## wurtzite Si0.5Ge0.5 in P63mc
HSE06 results
calculated E_gap: 0.99 eV
experiment: Si0.5Ge0.5 (alloy, amorphous): optical gap = 1.45 eV (film, hydrogenated a-Si,Ge:H, about 50 at.% Ge, glow discharge, Tauc plot)

## TiRh2Mn in Fm-3m, neutral Rh vacancy, 32-atom host supercell, chemical potentials taken from the elemental phases
PET-OMat-S (machine-learned potential) results
ΔEf: 1.82 eV

## Ga4SrCsH4 in P2/m, neutral interstitial C, supercell size: 40 atoms
AM05 results
average DOS within approximately ±0.4 eV of the Fermi level: 0.128 states/eV per atom

## MoNa2O4 in I41/amd, F on the O site, 1 of 16 replaced
PBEsol results
substitution energy: 0.85 eV

## In4CuLi(100) in I422, 6.7 Å thick film
PBE results
specific surface energy: 0.46 J m⁻²

## Si6C3SnGe2(010) in Cm, 10.8 Å thick film
PBE results
⟨dNN⟩: 2.033 Å
film thickness t from the outermost nuclear positions: 10.13 Å
shortest interatomic contact: 1.804 Å

## ReWS4 in Cm, nanosheet, layer count 1
PBE+D3(BJ) results
formation energy from the elements: -0.58 eV/atom

## ordered Zr0.5Ti0.5N(110) in P4/mmm, 4.5 Å thick film
PBE results
work function Φ: 2.51 eV

## AlCuNi in P3m1, neutral Ni-on-Al antisite defect, 27-atom host supercell, chemical potentials taken from the elemental phases
MACE-MPA-0 (machine-learned potential) results
ΔEf: -0.20 eV

## PtCu in P4/mmm
LDA results
cell volume per atom: 12.9 Å^3/atom

## ordered Ge0.5Si0.5O2(110) in C2221, 15.2 Å thick film
PBE results
ionisation energy: 8.24 eV

## Ta5Sb4 in I4/m
PBEsol results
average DOS within approximately ±0.4 eV of the Fermi level: 0.387 states/eV per atom